We ran MACE-MPA-0 (machine-learned potential) on the Sr3MnN3 (0001) surface [P63/m, #176] (13.0 Å thick layer) and found that its surface formation energy is 0.53 J/m².
We ran r2SCAN meta-GGA on the Sr2PdNiAs4 (110) surface [Amm2, #38] (7.8 Å thick layer) and found that its surface formation energy is 0.76 J/m².
We ran MACE-MPA-0 (machine-learned potential) on the SrCrMn2F8 (100) surface [Cmmm, #65] (7.0 Å thick layer) (remark: not the ground state) and found that its surface formation energy is 0.34 J/m².
We ran r2SCAN meta-GGA on the Cs2IrFCl5 (100) surface [I4mm, #107] (3.6 Å thick layer) and found that its surface formation energy is 0.15 J/m².
When the Zr2Co2Al (100) surface [Immm, #71] (6.0 Å thick layer) is calculated with HSE12s (remark: doubtful: it includes the strain energy of another functional's geometry), the surface formation energy is 2.01 J/m².
We ran DFT-LDA on the ordered PbS0.5Se0.5 (110) surface [I41/amd, #141] (8.5 Å thick layer) (remark: doubtful: it includes the strain energy of another functional's geometry) and found that its surface formation energy is 0.43 J/m².
When the (110) surface of CsRbTe3 [Cmc21] (20.5 Å film) is calculated with AM05 (remark: doubtful: it includes the strain energy of another functional's geometry), the surface formation energy is 0.14 J/m².
We ran r²SCAN+rVV10 on the KNaTeBr6 (11-20) surface [P312, #149] (3.7 Å thick layer) and found that its surface formation energy is 0.32 J/m².
We ran DFT (PBEsol) on the (001) surface of Ba2P [Fd-3m] (16.4 Å film) and found that its surface formation energy is 0.32 J/m².
We ran HSE06 hybrid DFT on the YPo (10-10) surface [Fm-3m, #225] (3.8 Å thick layer) (remark: doubtful: it includes the strain energy of another functional's geometry) and found that its surface formation energy is 0.57 J/m².
When the CuBiO2 (010) surface [C2/m, #12] (7.2 Å thick layer) is calculated with HSE06 hybrid DFT, the surface formation energy is 0.23 J/m².
We ran r²SCAN+SOC on the GaAlSSe2 (010) surface [Cc, #9] (5.7 Å thick layer) (remark: doubtful: it includes the strain energy of another functional's geometry) and found that its surface formation energy is 0.37 J/m².
We ran vdW-DF2 on the (001) surface of Mg2GeO4 [Fddd] (13.5 Å film) (remark: doubtful: it includes the strain energy of another functional's geometry) and found that its surface formation energy is 1.11 J/m².
We ran HSE06 hybrid DFT on the BaRhAg2In4 (11-20) surface [R-3m, #166] (4.6 Å thick layer) (remark: doubtful: it includes the strain energy of another functional's geometry) and found that its surface formation energy is 0.67 J/m².
We ran HSE06 hybrid DFT on the B2PAs (110) surface [I-42d, #122] (11.5 Å thick layer) and found that its surface formation energy is 1.90 J/m².
We ran rMS-RPBEl on the NaCl-type uranium antimonide (110) surface (8.6 Å thick layer) (remark: doubtful: it includes the strain energy of another functional's geometry) and found that its surface formation energy is 1.07 J/m².
When the LaIr2GeSi (100) surface [I4mm, #107] (12.4 Å thick layer) is calculated with HSE06 hybrid DFT (remark: doubtful: it includes the strain energy of another functional's geometry), the surface formation energy is 1.74 J/m².
We ran PET-MAD-S 1.6+D3(BJ) (machine-learned potential) on the MgPdF6 (10-10) surface [R-3, #148] (7.2 Å thick layer) and found that its surface formation energy is 1.45 J/m².
We ran r2SCAN meta-GGA on the V2MoRu3 (110) surface [P4/mmm, #123] (8.2 Å thick layer) (remark: doubtful: it includes the strain energy of another functional's geometry) and found that its surface formation energy is 2.67 J/m².
When the CoPt5Ni4 (110) surface [P4/mmm, #123] (3.8 Å thick layer) is calculated with DFT (PBEsol), the surface formation energy is 2.47 J/m².
When the HfTi5In6 (001) surface [Immm, #71] (6.3 Å thick layer) is calculated with HSE06 hybrid DFT (remark: doubtful: it includes the strain energy of another functional's geometry), the surface formation energy is 1.51 J/m².
We ran SCAN+rVV10 on the Cs2CeI6 (111) surface [Fm-3m, #225] (20.3 Å thick layer) (remark: doubtful: it includes the strain energy of another functional's geometry) and found that its surface formation energy is 0.11 J/m².
When the V2Ru (10-11) surface [P-3m1, #164] (10.7 Å thick layer) is calculated with DFT (PBEsol), the surface formation energy is 3.33 J/m².
We ran r²SCAN+rVV10 on the La2NiAl4Ge2 (100) surface [I4/mmm, #139] (8.5 Å thick layer) and found that its surface formation energy is 1.26 J/m².
We ran PET-MAD-S 1.6 (machine-learned potential) on the (010) surface of RbKAu2 [Amm2] (14.1 Å film) and found that its surface formation energy is 0.36 J/m².
We ran HISS on the Mn2ZrWO8 (100) surface [Cmmm, #65] (9.7 Å thick layer) (remark: not the ground state; doubtful: it includes the strain energy of another functional's geometry) and found that its surface formation energy is 1.62 J/m².
We ran DFT (PBEsol) on the In5GaSb6 (100) surface [C2, #5] (13.7 Å thick layer) and found that its surface formation energy is 0.45 J/m².
When the (11-20) surface of Pb2Cd2SnSe5 [R-3m] (6.3 Å film) is calculated with DFT-LDA (remark: doubtful: it includes the strain energy of another functional's geometry), the surface formation energy is 0.66 J/m².
When the ScRhCuAl (110) surface [F-43m, #216] (8.7 Å thick layer) is calculated with r2SCAN meta-GGA, the surface formation energy is 1.46 J/m².
We ran DFT (PBEsol) on the (010) surface of BaAuSbTe3 [P21/m] (11.1 Å film) and found that its surface formation energy is 0.41 J/m².
When the Ti4RuAg (110) surface [P4/mmm, #123] (6.4 Å thick layer) is calculated with r²SCAN+D3(BJ)-ATM, the surface formation energy is 2.40 J/m².
We ran DFT (PBEsol) on the ditantalum silicide (100) surface [I4/mcm, #140] (12.3 Å thick layer) and found that its surface formation energy is 3.43 J/m².